Q: What does HSE06 give for orthorhombic RbCuCdF6 (#74)?
A: The computed band gap is 3.43 eV.

Task: estimate the r²SCAN result for monoclinic MgP4O11 (#14).
Answer: computed band gap 6.12 eV

Task: estimate the HSE06 result for trigonal EuAl2Ge2 (#164).
Answer: computed band gap 0.00 eV

Q: What does HSE06 give for orthorhombic K2Zn2Be2Si3O11 (#74)?
A: The computed band gap is 5.53 eV.